amorphous mixed oxide of indium, gallium and zinc in the atomic proportions 3:1:1, O atom (bonded to 4 In; 3.43 Å from the defect) at an O vacancy (charge +2; the missing O was bonded to 3 In; nearest metals In at 2.2 Å, In at 2.5 Å, In at 3.1 Å, Ga at 3.5 Å and In at 3.5 Å) by r²SCAN (remark: not checked against measurements; a learned potential made the glass; without the cell's charged background, about 0.2 eV higher per unit of positive charge; with the core hole its sign may differ) => initial-state O 1s core-level shift (CLS) from the mean O binding energy in the defect-free film 0.26 eV, initial-state O 1s core-level shift (CLS) from the same atom's binding energy in the pristine structure 0.17 eV
amorphous In-Ga-Zn oxide (In:Ga:Zn = 1:4:1), O atom (bonded to 3 Ga; 3.80 Å from the defect) at an O vacancy (charge 0; the missing O was bonded to 2 Ga; nearest metals Ga at 1.7 Å, Ga at 1.7 Å, Zn at 2.7 Å, Ga at 2.9 Å and Zn at 3.1 Å) by r²SCAN (remark: not checked against measurements; a learned potential made the glass; with the core hole its sign may differ) => initial-state O 1s core-level shift (CLS) from the mean O binding energy in the defect-free film 0.24 eV, initial-state O 1s core-level shift (CLS) from the same atom's binding energy in the pristine structure 0.23 eV
amorphous Ga-Zn-O with Ga:Zn = 2:1, O atom (bonded to 2 Ga and 1 Zn; 2.85 Å from the defect) at an O vacancy (charge 0; the missing O was bonded to 2 Ga and 1 Zn; nearest metals Ga at 1.4 Å, Ga at 1.6 Å, Zn at 2.4 Å, Ga at 3.1 Å and Ga at 3.3 Å) by r²SCAN (remark: not checked against measurements; a learned potential made the glass; with the core hole its sign may differ) => initial-state O 1s core-level shift (CLS) from the mean O binding energy in the defect-free film -0.31 eV, initial-state O 1s core-level shift (CLS) from the same atom's binding energy in the pristine structure -0.32 eV
amorphous mixed oxide of indium, gallium and zinc in the atomic proportions 1:2:1, O atom (neighbours Ga at 1.85 Å (which has 4 O), Zn at 1.91 Å (4 O), In at 2.18 Å (6 O)), defect-free quenched configuration #8 by r²SCAN (remark: not checked against measurements; a learned potential made the glass) => initial-state O 1s core-level shift (CLS) from the mean O binding energy in the defect-free film -0.07 eV
amorphous In-Zn-O with In:Zn = 1:2, O atom (bonded to 1 In and 2 Zn; 3.33 Å from the defect) at an O vacancy holding one H (charge -1; as H on metal; the missing O was bonded to 5 Zn; nearest metals Zn at 1.8 Å, Zn at 1.9 Å, Zn at 2.1 Å, Zn at 2.2 Å and Zn at 2.3 Å) by r²SCAN (remark: not checked against measurements; a learned potential made the glass; it may ionize in a larger cell; metals trap two of the electrons, and in HSE06 such forms are almost never as stable as charge +1; without the cell's charged background, about 0.2 eV higher per unit of positive charge; with the core hole its sign may differ) => initial-state O 1s core-level shift (CLS) from the mean O binding energy in the defect-free film -0.51 eV, initial-state O 1s core-level shift (CLS) from the same atom's binding energy in the pristine structure 0.01 eV
amorphous mixed oxide of indium, gallium and zinc in the atomic proportions 2:1:3, O atom (bonded to 2 In and 2 Zn; 3.29 Å from the defect) at an O vacancy (charge 0; the missing O was bonded to 2 In and 2 Zn; nearest metals In at 1.6 Å, Zn at 1.8 Å, In at 2.3 Å, Zn at 2.5 Å and Zn at 3.4 Å) by r²SCAN (remark: not checked against measurements; a learned potential made the glass; with the core hole its sign may differ) => initial-state O 1s core-level shift (CLS) from the mean O binding energy in the defect-free film -0.09 eV, initial-state O 1s core-level shift (CLS) from the same atom's binding energy in the pristine structure -0.09 eV
amorphous In-Zn-O with In:Zn = 1:3, O atom (bonded to 3 In and 1 Zn; 3.70 Å from the defect) at an O vacancy (charge 0; the missing O was bonded to 2 In and 2 Zn; nearest metals In at 1.5 Å, In at 2.0 Å, Zn at 2.5 Å, Zn at 2.9 Å and Zn at 3.0 Å) by r²SCAN (remark: not checked against measurements; a learned potential made the glass; includes a lasting rearrangement of the glass; with the core hole its sign may differ) => initial-state O 1s core-level shift (CLS) from the mean O binding energy in the defect-free film -0.13 eV, initial-state O 1s core-level shift (CLS) from the same atom's binding energy in the pristine structure -0.06 eV
amorphous In-Zn oxide (In:Zn = 1:1), O atom (bonded to 4 In; 3.15 Å from the defect) at interstitial H (charge -1; as H on metal; nearest metals In at 1.9 Å, In at 2.0 Å, In at 2.6 Å, In at 3.2 Å and In at 3.5 Å) by r²SCAN (remark: not checked against measurements; a learned potential made the glass; usually not the lowest form at this charge; without the cell's charged background, about 0.2 eV higher per unit of positive charge; with the core hole its sign may differ) => initial-state O 1s core-level shift (CLS) from the mean O binding energy in the defect-free film -0.23 eV, initial-state O 1s core-level shift (CLS) from the same atom's binding energy in the pristine structure -0.05 eV
amorphous In-Ga-O with In:Ga = 1:5, O atom (bonded to 1 In and 2 Ga; 3.16 Å from the defect) at interstitial H (charge +1; as a hydroxyl; nearest metals Ga at 2.4 Å, Ga at 2.5 Å, Ga at 2.9 Å, In at 3.0 Å and Ga at 3.1 Å) by r²SCAN (remark: not checked against measurements; a learned potential made the glass; includes a lasting rearrangement of the glass; without the cell's charged background, about 0.2 eV higher per unit of positive charge; with the core hole its sign may differ) => initial-state O 1s core-level shift (CLS) from the mean O binding energy in the defect-free film -0.08 eV, initial-state O 1s core-level shift (CLS) from the same atom's binding energy in the pristine structure 0.19 eV
amorphous In-Zn-O with In:Zn = 5:1, O atom (bonded to 4 In; 3.55 Å from the defect) at interstitial H (charge +1; as a hydroxyl; nearest metals In at 2.6 Å, In at 2.7 Å, In at 2.7 Å, In at 2.8 Å and In at 2.8 Å) by r²SCAN (remark: not checked against measurements; a learned potential made the glass; without the cell's charged background, about 0.2 eV higher per unit of positive charge; with the core hole its sign may differ) => initial-state O 1s core-level shift (CLS) from the mean O binding energy in the defect-free film -0.05 eV, initial-state O 1s core-level shift (CLS) from the same atom's binding energy in the pristine structure 0.01 eV
amorphous In2O3, O atom (bonded to 4 In; 3.93 Å from the defect) at interstitial H (charge -1; as H on metal; nearest metals In at 1.8 Å, In at 2.0 Å, In at 3.1 Å, In at 3.2 Å and In at 3.2 Å) by r²SCAN (remark: not checked against measurements; a learned potential made the glass; usually not the lowest form at this charge; without the cell's charged background, about 0.2 eV higher per unit of positive charge; with the core hole its sign may differ) => initial-state O 1s core-level shift (CLS) from the mean O binding energy in the defect-free film 0.37 eV, initial-state O 1s core-level shift (CLS) from the same atom's binding energy in the pristine structure -0.11 eV
amorphous In-Ga-Zn oxide (In:Ga:Zn = 2:3:1), O atom (neighbours Ga at 1.84 Å (which has 4 O), In at 2.17 Å (5 O), In at 2.44 Å (6 O), In at 2.49 Å (5 O); 2.49 Å from the defect) at an O vacancy with one H 2.1 Å away (charge -1; as H on metal; the missing O was bonded to 1 In and 2 Ga; the metals nearest to the vacant site are Ga at 1.6 Å, Ga at 1.6 Å, In at 2.3 Å, Ga at 3.5 Å and Ga at 3.8 Å) by r²SCAN (remark: not checked against measurements; a learned potential made the glass; metals trap two of the electrons, and in HSE06 such forms are almost never as stable as charge +1; without the cell's charged background, about 0.2 eV higher per unit of positive charge; with the core hole its sign may differ) => initial-state O 1s core-level shift (CLS) from the mean O binding energy in the defect-free film -0.10 eV, initial-state O 1s core-level shift (CLS) from the same atom's binding energy in the pristine structure -0.40 eV